Calculated properties

Compound	Space group	Method	Result	measured
ScCo₄Si₂	P4₂/mnm	DFT (r2SCAN)	site moments (Co) 1.52 μB	-
Ac₆ReO₁₂	R3̄	DFT (r2SCAN)	site moments (Re) 0.46 μB	-
Cd2Fe2O7	Fd-3m	r²SCAN+U	site moments (Fe) 2.87 μB	-
Fe2Ni3Pt	C2/m	DFT (r2SCAN)	site moments (Pt) 0.38 μB	-
CsPuGeSe₄	P1̄	r²SCAN+rVV10	site moments (Pu) 4.85 μB	-
Co₂NiPd₆	C2/m	DFT (r2SCAN)	site moments (Co) 2.30 μB; site moments (Ni) 1.07 μB	-
NaLi4Pa3Se8	R-3m	DFT (r2SCAN)	site moments (Pa) 1.11 μB	-
Mg5FeCl12	C2/m	r²SCAN+U+rVV10	site moments (Fe) 3.62 μB	-
LaFeGe₃	I4mm	DFT (r2SCAN)	site moments (La) -0.09 μB; site moments (Fe) 1.71 μB	-
Rb2CaMnF6	Fm-3m	r²SCAN+U	site moments (Mn) 4.27 μB	-
Fe3Ga	Pm-3n	DFT (r2SCAN)	site moments (Fe) 2.70 μB; site moments (Ga) -0.16 μB	Fe3Ga (Fm-3m): ordered moment 2.18 μB (for Fe, 298 K, site D)
NiRh₄Ga₃	Pmmm	DFT (r2SCAN)	site moments (Ni) 1.04 μB	-
Ba₃YbInS₆	R3̄c	r²SCAN+rVV10	site moments (Yb) 0.75 μB; site moments (S) 0.03 μB	-
Rb₂AgCrSe₄	Fddd	r²SCAN+rVV10	site moments (Ag) -0.03 μB; site moments (Cr) 1.46 μB; site moments (Se) -0.08 μB	-
TlRuSbO6	P312	DFT (r2SCAN)	site moments (Ru) 1.16 μB	-
Sc₆BBi₂	Fm3̄m	DFT (r2SCAN)	site moments (Sc) 0.33 μB; site moments (B) -0.16 μB; site moments (Bi) -0.06 μB	-
Cs₂NaRuF₆	Fm3̄m	DFT (r2SCAN)	site moments (F) 0.00 μB	-
AgNi₂CoF₈	Cmmm	r²SCAN+U	site moments (Ag) 0.49 μB; site moments (Ni) -1.73 μB; site moments (Co) 2.73 μB	-
CaPa(PO₄)₂	P1̄	DFT (r2SCAN)	site moments (Pa) 0.83 μB	-
Ti₂FeCo	P4/mmm	DFT (r2SCAN)	site moments (Ti) -0.56 μB; site moments (Fe) 1.47 μB; site moments (Co) 1.33 μB	-
filled skutterudite UPt₄Ge₁₂	-	DFT (r2SCAN)	site moments (U) 2.60 μB	-
LaCm₄N₅	I4	DFT (r2SCAN)	site moments (La) 0.06 μB; site moments (Cm) 6.41 μB	-
L21 TiMnCo₂	-	DFT (r2SCAN)	site moments (Ti) -0.63 μB; site moments (Mn) 3.35 μB; site moments (Co) 1.42 μB	-
Sr₄RhH₇	C2/m	DFT (r2SCAN)	site moments (Rh) -0.09 μB	-